First-principles data

crystal	symmetry	functional	incompressibility [GPa]
Cu5FeSc2Ga3AlO13	P3m1	r2SCAN+U	169